{"formula": "bare W(110) surface", "case": "reaction HfCp(NMe2)3 → Hf(C5H5)(NMe2)2* + NMe2* (HfCp(NMe2)3 = (cyclopentadienyl)tris(dimethylamido)hafnium) at a full inhibitor layer of diethyl sulfide (bound by Et2S → C2H5S* + C2H5*; 2.7 per nm²), 1.48 nm² supercell, gas pressure 10 Pa", "xc": "transition-state theory on rev-vdW-DF2//r²SCAN+rVV10", "remark": "not checked against measurements; a product has no bond to the surface, and might desorb; from a constrained structure, not a true saddle; the inhibitors move aside, over an unknown barrier; the product can fall back, so it assumes a further step that takes 1 s; with estimated vibrations", "log10 of the net turnover frequency in s⁻¹ at 150 °C, neglecting competing reactions": -35.4, "log10 of the net turnover frequency in s⁻¹ at 250 °C, neglecting competing reactions": -32.5, "log10 of the net turnover frequency in s⁻¹ at 350 °C, neglecting competing reactions": -30.5}
{"formula": "methylated a-SiO2 (SiOCH model) with 2.8 Si-CH3 and 1.4 OH per nm²", "case": "reaction O-H* + RuCpEt(CO)2 → O-Ru(C5H5)(CO)2* + C2H6 (RuCpEt(CO)2 = dicarbonyl(cyclopentadienyl)(ethyl)ruthenium) at a full inhibitor layer of (dimethylamino)trimethylsilane (bound by SiMe3(NMe2) + H* → SiC3H9* + C2H7N; 0.7 per nm²), 1.45 nm² supercell, gas pressure 10 Pa", "xc": "transition-state theory on rev-vdW-DF2//r²SCAN+rVV10", "remark": "not checked against measurements; a higher saddle may lie on the way; an unconfirmed saddle; one patch of a glass that a learned potential made; the slab may have a lower form; with estimated vibrations", "log10 of the net turnover frequency in s⁻¹ at 150 °C, neglecting competing reactions": -27.4, "log10 of the net turnover frequency in s⁻¹ at 250 °C, neglecting competing reactions": -22.4, "log10 of the net turnover frequency in s⁻¹ at 350 °C, neglecting competing reactions": -19.0}
{"formula": "a-Si3N4 with 4.3 NH2/nm² and 4.3 NH/nm²", "case": "reaction N-H* + HfCp2Me2 → N-Hf(C5H5)Me2* + CpH (HfCp2Me2 = bis(cyclopentadienyl)dimethylhafnium), 1.16 nm² supercell, gas pressure 10 Pa", "xc": "transition-state theory on r²SCAN+rVV10", "remark": "this method missed its lab check on sticking probabilities; an approximate top, which may be no true saddle; its edge-sharing tetrahedra may be unusually reactive; one patch of a glass that a learned potential made; the slab has a lower form; with estimated vibrations", "log10 of the net turnover frequency in s⁻¹ at 150 °C, neglecting competing reactions": -15.6, "log10 of the net turnover frequency in s⁻¹ at 250 °C, neglecting competing reactions": -13.0, "log10 of the net turnover frequency in s⁻¹ at 350 °C, neglecting competing reactions": -11.2, "log10 of the net turnover frequency in s⁻¹ at 450 °C, neglecting competing reactions": -9.9}
{"formula": "bare Cu(111) surface", "case": "reaction [C2H3O2]* + HfCp(NMe2)3 → NMe2* + [C2H3O2]Hf(C5H5)(NMe2)2* (HfCp(NMe2)3 = (cyclopentadienyl)tris(dimethylamido)hafnium) at a full inhibitor layer of acetic acid (bound by AcOH → C2H3O2* + ½ H2; 6.7 per nm²), 1.48 nm² supercell, gas pressure 10 Pa", "xc": "transition-state theory on r²SCAN+rVV10", "remark": "not checked against measurements; a surface atom is drawn up, over an unknown barrier; from a constrained structure, not a true saddle; the final products' energy is unknown; with estimated vibrations", "log10 of the net turnover frequency in s⁻¹ at 150 °C, neglecting competing reactions": -28.0, "log10 of the net turnover frequency in s⁻¹ at 250 °C, neglecting competing reactions": -23.1, "log10 of the net turnover frequency in s⁻¹ at 350 °C, neglecting competing reactions": -19.8}
{"formula": "bare Ru(0001) surface", "case": "reaction Hf(NMe2)4 → C8H23HfN4* + H* (by C-H scission; Hf(NMe2)4 = tetrakis(dimethylamido)hafnium) at a full inhibitor layer of trimethylamine (bound by NMe3 → C3H8N* + ½ H2; 3.2 per nm²), less one molecule per cell,, 1.57 nm² supercell, gas pressure 10 Pa", "xc": "transition-state theory on rev-vdW-DF2//r²SCAN+rVV10", "remark": "not checked against measurements; assumes that the H is carried off; with estimated vibrations", "log10 of the net turnover frequency in s⁻¹ at 150 °C, neglecting competing reactions": -4.2, "log10 of the net turnover frequency in s⁻¹ at 250 °C, neglecting competing reactions": -4.7, "log10 of the net turnover frequency in s⁻¹ at 350 °C, neglecting competing reactions": -5.0}
{"formula": "aminated monoclinic HfO2(001), with 3.8 bridging NH2 and 3.8 bridging OH per nm²", "case": "reaction BuSH → SBu* + H* (by S-H scission; BuSH = butanethiol), 1.06 nm² cell, gas at 10 Pa", "xc": "transition-state theory on HSE06-D3(BJ)//r²SCAN+rVV10", "remark": "r2SCAN+rVV10 missed its lab check on sticking probabilities; the product can fall back, so it assumes a further step that takes 1 s; the slab has a lower form; with estimated vibrations", "log10 of the net turnover frequency in s⁻¹ at 150 °C, neglecting competing reactions": -2.9, "log10 of the net turnover frequency in s⁻¹ at 250 °C, neglecting competing reactions": -5.0, "log10 of the net turnover frequency in s⁻¹ at 350 °C, neglecting competing reactions": -6.5, "log10 of the net turnover frequency in s⁻¹ at 450 °C, neglecting competing reactions": -7.6}
{"formula": "amorphous TiO2 with 4.1 OH per nm²", "case": "reaction O-H* + TiCl4 → O-TiCl3* + HCl at a full inhibitor layer of bis(dimethylamino)dimethylsilane (bound by SiMe2(NMe2)2 + H* → SiC4H12N* + C2H7N; 2.0 per nm²), less one molecule per cell,, 1.46 nm² cell, gas at 10 Pa", "xc": "transition-state theory on optB88-vdW//r²SCAN+rVV10", "remark": "not checked against measurements; one patch of a glass that a learned potential made; with estimated vibrations", "log10 of the net turnover frequency in s⁻¹ at 150 °C, neglecting competing reactions": 4.3, "log10 of the net turnover frequency in s⁻¹ at 250 °C, neglecting competing reactions": 4.2, "log10 of the net turnover frequency in s⁻¹ at 350 °C, neglecting competing reactions": 4.0}
{"formula": "bare Mo(110) surface", "case": "reaction MoO2Cl2 → MoOCl2* + O* at a full inhibitor layer of ethanol (bound by EtOH → C2H5O* + ½ H2; 5.9 per nm²), 1.54 nm² supercell, gas pressure 10 Pa", "xc": "transition-state theory on optB88-vdW//r²SCAN+rVV10", "remark": "not checked against measurements; from a constrained structure, not a true saddle; the adsorbed precursor is ionized, so this holds only at about one per cell; the inhibitors move aside, over an unknown barrier; the rate leaves out the wait in a deeper state, so may be far too fast; the top may be a constrained point on the way into the layer; with estimated vibrations", "log10 of the net turnover frequency in s⁻¹ at 250 °C, neglecting competing reactions": 4.2, "log10 of the net turnover frequency in s⁻¹ at 400 °C, neglecting competing reactions": 4.1, "log10 of the net turnover frequency in s⁻¹ at 550 °C, neglecting competing reactions": 3.7}
{"formula": "2×1-reconstructed Si(100) with both atoms of each dimer terminated by one Cl apiece", "case": "reaction BuSH → SBu* + H* (by S-H scission, opening one of the surface's Si-Si bonds; BuSH = butanethiol), 1.18 nm² supercell, gas pressure 10 Pa", "xc": "transition-state theory on optB88-vdW//r²SCAN+rVV10", "remark": "r2SCAN+rVV10 missed its lab check on sticking probabilities; the product can fall back, so it assumes a further step that takes 1 s; with estimated vibrations", "log10 of the net turnover frequency in s⁻¹ at 150 °C, neglecting competing reactions": -14.3, "log10 of the net turnover frequency in s⁻¹ at 250 °C, neglecting competing reactions": -14.1, "log10 of the net turnover frequency in s⁻¹ at 350 °C, neglecting competing reactions": -14.1, "log10 of the net turnover frequency in s⁻¹ at 450 °C, neglecting competing reactions": -14.2}
{"formula": "amorphous Ta2O5 film surface with an areal OH density of 4.7/nm²", "case": "reaction O-H* + Hf(NMe2)4 → O-Hf(NMe2)3* + HNMe2 (Hf(NMe2)4 = tetrakis(dimethylamido)hafnium) at a full inhibitor layer of trimethoxy(propyl)silane (bound by Si(nPr)(OMe)3 + H* → SiC5H13O2* + CH4O; 1.6 per nm²), 1.27 nm² supercell, gas pressure 10 Pa", "xc": "transition-state theory on rev-vdW-DF2//r²SCAN+rVV10", "remark": "not checked against measurements; one patch of a glass that a learned potential made; other bonds change too; the slab has a lower form; with estimated vibrations", "log10 of the net turnover frequency in s⁻¹ at 150 °C, neglecting competing reactions": 3.7, "log10 of the net turnover frequency in s⁻¹ at 250 °C, neglecting competing reactions": 1.8, "log10 of the net turnover frequency in s⁻¹ at 350 °C, neglecting competing reactions": 0.5}
{"formula": "hydroxylated m-ZrO2(-111) surface (4.5 bridging OH/nm²)", "case": "reaction O-H* + Ru(EtCp)2 → O-Ru(EtCp)* + EtCpH (Ru(EtCp)2 = bis(ethylcyclopentadienyl)ruthenium) at a full inhibitor layer of aniline (bound by aniline + OH* → C6H6N* + H2O; 2.3 per nm²), less one molecule per cell,, 1.33 nm² supercell, gas pressure 10 Pa", "xc": "transition-state theory on optB88-vdW//r²SCAN+rVV10", "remark": "not checked against measurements; an unconfirmed saddle; the separated products may be too high; with estimated vibrations", "log10 of the net turnover frequency in s⁻¹ at 150 °C, neglecting competing reactions": -14.0, "log10 of the net turnover frequency in s⁻¹ at 250 °C, neglecting competing reactions": -10.1, "log10 of the net turnover frequency in s⁻¹ at 350 °C, neglecting competing reactions": -8.7}
{"formula": "amorphous MoO3 slab with a surface OH density of 4.1 per nm², modeling the native oxide on molybdenum", "case": "reaction O-H* + Hf(MeCp)2Me(OMe) → O-Hf(MeCp)2(OMe)* + CH4 (Hf(MeCp)2Me(OMe) = methoxo(methyl)bis(methylcyclopentadienyl)hafnium), 1.46 nm² supercell, gas pressure 10 Pa", "xc": "transition-state theory on HSE06-D3(BJ)//r²SCAN+rVV10", "remark": "r2SCAN+rVV10 missed its lab check on sticking probabilities; a lower, reacted state exists; an electron probably moves on adsorption; an upper limit; from a constrained structure, not a true saddle; one patch of a glass that a learned potential made; with estimated vibrations", "log10 of the net turnover frequency in s⁻¹ at 150 °C, neglecting competing reactions": -5.7, "log10 of the net turnover frequency in s⁻¹ at 250 °C, neglecting competing reactions": -5.5, "log10 of the net turnover frequency in s⁻¹ at 350 °C, neglecting competing reactions": -5.2, "log10 of the net turnover frequency in s⁻¹ at 450 °C, neglecting competing reactions": -5.1}
{"formula": "pristine C54-TiSi2(001)", "case": "reaction Ru(dmbd)(CO)3 → C9H9O3Ru* + H* (by C-H scission; Ru(dmbd)(CO)3 = tricarbonyl(2,3-dimethylbutadiene)ruthenium), 1.57 nm² supercell, gas pressure 10 Pa", "xc": "transition-state theory on r²SCAN+rVV10", "remark": "this method missed its lab check on sticking probabilities; assumes that the H is carried off; other bonds change too; the slab has a lower form", "log10 of the net turnover frequency in s⁻¹ at 150 °C, neglecting competing reactions": -0.9, "log10 of the net turnover frequency in s⁻¹ at 250 °C, neglecting competing reactions": 1.5, "log10 of the net turnover frequency in s⁻¹ at 350 °C, neglecting competing reactions": 3.1, "log10 of the net turnover frequency in s⁻¹ at 450 °C, neglecting competing reactions": 3.9}
{"formula": "AlN(0001) with a mixed 3:1 NH2:NH3 termination, one group on every top Al atom", "case": "reaction N-H* + MoCp2H2 → N-MoH(C5H5)2* + H2 (MoCp2H2 = bis(cyclopentadienyl)dihydridomolybdenum), 1.00 nm² supercell, gas pressure 10 Pa", "xc": "transition-state theory on r²SCAN+rVV10", "remark": "this method missed its lab check on sticking probabilities; a higher saddle may lie on the way; an upper limit; other bonds change too; the polar slab has an unscreened field; with estimated vibrations", "log10 of the net turnover frequency in s⁻¹ at 150 °C, neglecting competing reactions": -35.6, "log10 of the net turnover frequency in s⁻¹ at 250 °C, neglecting competing reactions": -28.9, "log10 of the net turnover frequency in s⁻¹ at 350 °C, neglecting competing reactions": -24.3, "log10 of the net turnover frequency in s⁻¹ at 450 °C, neglecting competing reactions": -21.0}
{"formula": "a-WO3 with 4.1 OH/nm² (W native oxide model)", "case": "reaction MoO2(acac)2 → MoO2(acac)* + acac* (MoO2(acac)2 = bis(acetylacetonato)dioxomolybdenum), 1.46 nm² supercell, gas pressure 10 Pa", "xc": "transition-state theory on HSE06-D3(BJ)//r²SCAN+rVV10", "remark": "r2SCAN+rVV10 missed its lab check on sticking probabilities; from a constrained structure, not a true saddle; one patch of a glass that a learned potential made; with estimated vibrations", "log10 of the net turnover frequency in s⁻¹ at 150 °C, neglecting competing reactions": -13.3, "log10 of the net turnover frequency in s⁻¹ at 250 °C, neglecting competing reactions": -10.6, "log10 of the net turnover frequency in s⁻¹ at 350 °C, neglecting competing reactions": -9.6, "log10 of the net turnover frequency in s⁻¹ at 450 °C, neglecting competing reactions": -8.9}